| Crystal | Symmetry | Functional | Magnetization M [Bohr magnetons per atom] |
|---|---|---|---|
| RbLiCo2Br8 | P-1 | r2SCAN+U+rVV10 | 0.00 |
| rhombohedral MnPd₁₂Cu₆ | R3̄, rhombohedral | r2SCAN | 0.00 |
| C15 TaCo₂ | - | r2SCAN | 1.04 |
| monoclinic K₂NaFeH₆ | C2/c, monoclinic | r2SCAN | 0.00 |
| orthorhombic Rb₂Cr₂O(AsO₄)₂ | Pnma, orthorhombic | r2SCAN+U | 0.10 |
| hexagonal Ba(BF₄)₃ | P6₃/m, hexagonal | r2SCAN | 0.06 |
| tetragonal Ti₄TaMn₅ | P4/mmm, tetragonal | r2SCAN | 0.38 |
| triclinic Li₂TlMnCl₈ | P1̄, triclinic | r2SCAN+U | 0.33 |
| EuFe4Al8 | I4/mmm | r2SCAN | 0.07 |
| monoclinic Ba₄AgSn | C2/c, monoclinic | r2SCAN | 0.04 |
| rhombohedral Eu₂Re₆S₁₁ | R3̄c, rhombohedral | r2SCAN | 0.74 |
| Na2CrTi3(PO4)6 | P1 | r2SCAN+U | 0.06 |
| orthorhombic Sc₃FeGa₅ | Amm2, orthorhombic | r2SCAN | 0.19 |
| tetragonal Ti₁₅TaO₃₂ | P4̄m2, tetragonal | r2SCAN+U | 0.00 |
| orthorhombic KVOF₃ | Pnma, orthorhombic | r2SCAN+U | 0.00 |
| tetragonal Cs₂VBr₄ | I4/mmm, tetragonal | r2SCAN+U+rVV10 | 0.00 |